DFT results

According to PET-OMAD-S (machine-learned potential), a Sb dopant on a Ca site (site 1 of 2) in Ca2ZnTeO6 (No. 146) (1 of 6 replaced) has a substitution energy of 4.8 eV.
According to rVV10, Ti substituting for Bi (next to 6 Te) in Bi2Sb4Se3Te6 (P3m1) (1 in 6) has a substitution energy of -0.7 eV.
At the r2SCAN level, a Sb dopant on a Li site in lithia (Li2O) (No. 225) (1 of 16 replaced) shows a substitution energy of 6.3 eV.
According to r2SCAN+SOC, C substituting for As (site 2 of 2) in In4P2AsSb (Cm) (1 in 6) (remark: doubtful: it includes the strain energy of another functional's geometry) has a substitution energy of 3.0 eV.
According to PET-OMAD-S (machine-learned potential), Sn substituting for In in Bi2Te3-type In2Te3 (R-3m) (1 in 14) (remark: doubtful: it includes the strain energy of another functional's geometry) has a substitution energy of 0.1 eV.
According to PBEsol, a Te dopant on a Se site in Y2Ga2Se (No. 166) (1 of 7 replaced) has a substitution energy of 1.0 eV.
At the MACE-MPA-0 (machine-learned potential) level, a W dopant on a Ta site in Ta4CuTe4Se4 (No. 119) (1 of 8 replaced) shows a substitution energy of 1.0 eV.
At the r2SCAN+rVV10 level, a Sn dopant on a Sb site (9-fold site) in BaPd6Sb4 (No. 187) (1 of 12 replaced) shows a substitution energy of -0.2 eV.
According to SevenNet-l3i5 (machine-learned potential), a Ni dopant on an Ir site (site 3 of 3) in RuIr3 (No. 12) (1 of 24 replaced) has a substitution energy of 0.4 eV.
According to LDA, a Zn dopant on an Al site in Ta3Al2C (No. 213) (1 of 8 replaced) has a substitution energy of 0.2 eV.
At the SevenNet-0 (machine-learned potential) level, a Cl dopant on a Se site (next to 1 Mg and 3 Sc) in MgYSc4Se8 (No. 160) (1 of 16 replaced) shows a substitution energy of 0.0 eV.
At the HSE06 level, a Ni dopant on a Ta site in wolframite-type scandium orthotantalate (No. 13) (1 of 4 replaced) (remark: doubtful: the cell isn't fully relaxed) shows a substitution energy of 11.3 eV.
At the r2SCAN level, a Co dopant on a Pd site in WPdNi6 (No. 123) (1 of 4 replaced) (remark: doubtful) shows a substitution energy of 0.2 eV.
At the HSE06 level, a Ni dopant on a Co site in CoAl11 (No. 164) (1 of 4 replaced) (remark: doubtful) shows a substitution energy of 0.3 eV.
At the r2SCAN+D4 level, a Si dopant on a B site in Ga3BAs4 (No. 1) (1 of 4 replaced) (remark: doubtful: it includes the strain energy of another functional's geometry) shows a substitution energy of -0.1 eV.
At the PBEsol level, a Sn dopant on a Ga site in Sc4Rh2PtGa (No. 166) (1 of 4 replaced) shows a substitution energy of 0.2 eV.